Calculated properties

gas-phase dissociative electron attachment e⁻ + Si(NMe2)3(OH) → Si(NMe2)3 + OH⁻ by B2GP-PLYP-D3(BJ)//ωB97X-D3(BJ) (remark: not checked against measurements) → thermochemical threshold energy at 0 K 3.94 eV
gas-phase dissociative ionization e⁻ + IrCp(OH2) → Ir(OH2)⁺ + Cp + 2 e⁻ by B2GP-PLYP-D3(BJ)//ωB97X-D3(BJ) (remark: not checked against measurements; includes a large, rough spin-orbit shift; a ground state's spin is unsure) → thermochemical threshold energy at 0 K 10.93 eV
TaOF⁻ + O dissociation channel of electron attachment to an isolated TaO2F molecule by CCSD(T)//ωB97X-D3(BJ) (remark: not checked against measurements) → thermochemical threshold energy at 0 K 5.07 eV
the gas-phase dissociative electron attachment e⁻ + AlEtCl → AlCl + C2H5⁻ by ωB97M-V//ωB97X-D3(BJ) (remark: not checked against measurements) → thermochemical threshold energy at 0 K 1.33 eV
gas-phase dissociative electron attachment e⁻ + HtBu-amd → CH3C(NH)NC(CH3)3 + tBu⁻, parent molecule: N,N'-di-tert-butylacetamidine by B2GP-PLYP-D3(BJ)//ωB97X-D3(BJ) (remark: not checked against measurements) → thermochemical threshold energy at 0 K 3.47 eV
H⁻ production by DEA to gas-phase GeH2Cl with GeHCl as the neutral fragment by ωB97M-V//ωB97X-D3(BJ) (remark: not checked against measurements) → thermochemical threshold energy at 0 K 1.08 eV
the gas-phase dissociative ionization e⁻ + MoCl3(OEt) → MoCl2(OEt)⁺ + Cl + 2 e⁻ by B2GP-PLYP-D3(BJ)//ωB97X-D3(BJ) (remark: not checked against measurements) → thermochemical threshold energy at 0 K 11.17 eV
the gas-phase ion-pair formation e⁻ + SnH3(SH) → SnH2(SH)⁺ + H⁻ + e⁻ by ωB97M-V//ωB97X-D3(BJ) (remark: not checked against measurements) → thermochemical threshold energy at 0 K 9.61 eV
gas-phase dissociative ionization e⁻ + OEt → C2H5 + O⁺ + 2 e⁻, parent molecule: ethoxyl radical by r²SCAN-D4//ωB97X-D3(BJ) (remark: not checked against measurements; a structure keeps a stray imaginary mode) → thermochemical threshold energy at 0 K 17.67 eV
electron-induced fragmentation of a free HfCl3(O2CH) molecule into HfCl3 + O2CH⁺ + 2e⁻ with the ion in a rearranged structure by B2GP-PLYP-D3(BJ)//ωB97X-D3(BJ) (remark: not checked against measurements) → thermochemical threshold energy at 0 K 13.19 eV
gas-phase ion-pair dissociation e⁻ + Si2H5Cl → Si2H5⁺ + Cl⁻ + e⁻, parent molecule: chlorodisilane by r²SCAN-D4//ωB97X-D3(BJ) (remark: not checked against measurements) → thermochemical threshold energy at 0 K 8.68 eV
electron ionization of gaseous RhF2(NH2) with neutral loss of RhF2 to leave NH2⁺ and 2 free electrons by CCSD(T)//ωB97X-D3(BJ) (remark: not checked against measurements; a ground state's spin is unsure) → thermochemical threshold energy at 0 K 13.02 eV
gas-phase EI fragmentation pathway SiH3(NiPr2) + e⁻ → [SiH3]⁺ + NiPr2 + 2e⁻ by ωB97M-V//ωB97X-D3(BJ) (remark: not checked against measurements) → thermochemical threshold energy at 0 K 11.76 eV
O⁻ production by DEA to gas-phase MnOCl2 with MnCl2 as the neutral fragment by r²SCAN-D4//ωB97X-D3(BJ) (remark: not checked against measurements) → thermochemical threshold energy at 0 K 1.80 eV
gas-phase dissociative electron attachment e⁻ + TiEtCl3 → TiEtCl2 + Cl⁻ by ωB97M-V//ωB97X-D3(BJ) (remark: not checked against measurements) → thermochemical threshold energy at 0 K 0.49 eV
the gas-phase dissociative ionization e⁻ + Zr(NH2)3(NMe2) → Zr(NH2)2(NMe2) + NH2⁺ + 2 e⁻ by B2GP-PLYP-D3(BJ)//ωB97X-D3(BJ) (remark: not checked against measurements) → thermochemical threshold energy at 0 K 15.32 eV
gas-phase ion-pair formation e⁻ + Co(CO)2(NO)(CNMe) → Co(CO)(NO)(CNMe)⁻ + CO⁺ + e⁻, CNMe: methyl isocyanide by r²SCAN-D4//ωB97X-D3(BJ) (remark: not checked against measurements; the double hybrid and the other functionals disagree) → thermochemical threshold energy at 0 K 14.23 eV
MoF4(NH2)⁺ + F + 2e⁻ channel in electron ionization of gaseous MoF5(NH2) by B2GP-PLYP-D3(BJ)//ωB97X-D3(BJ) (remark: not checked against measurements) → thermochemical threshold energy at 0 K 12.61 eV
the gas-phase dissociative ionization e⁻ + triaz → CH3CHNNNCH(CH3)2⁺ + CH3 + 2 e⁻, parent molecule: the neutral radical of the 1,3-diisopropyltriazenido ligand by PBE0-D3(BJ)//ωB97X-D3(BJ) (remark: not checked against measurements) → thermochemical threshold energy at 0 K 9.22 eV
the gas-phase ion-pair formation e⁻ + SnFBr3 → SnBr3⁺ + F⁻ + e⁻ by PBE0-D3(BJ)//ωB97X-D3(BJ) (remark: not checked against measurements) → thermochemical threshold energy at 0 K 9.39 eV
gas-phase dissociative electron attachment e⁻ + MoO2Cl(NEtMe) → MoOCl(NEtMe)⁻ + O by PBE0-D3(BJ)//ωB97X-D3(BJ) (remark: not checked against measurements) → thermochemical threshold energy at 0 K 5.15 eV
AsO2⁻ + I dissociation channel of electron attachment to an isolated AsO2I molecule by CCSD(T)//ωB97X-D3(BJ) (remark: not checked against measurements) → thermochemical threshold energy at 0 K -1.99 eV
gas-phase ion-pair formation e⁻ + TaCl4(OiPr) → TaCl4⁻ + OiPr⁺ (rearranged) + e⁻ by B2GP-PLYP-D3(BJ)//ωB97X-D3(BJ) (remark: not checked against measurements; a ground state's spin is unsure) → thermochemical threshold energy at 0 K 8.29 eV
gas-phase dissociative ionization e⁻ + InMe3(NHMe2) → InMe3 + HNMe2⁺ + 2 e⁻ by PBE0-D3(BJ)//ωB97X-D3(BJ) (remark: not checked against measurements) → thermochemical threshold energy at 0 K 8.80 eV